At the BLYP level, a TaPt2(001) slab in Immm (12.7 Å film) shows a work function Φ of 4.93 eV.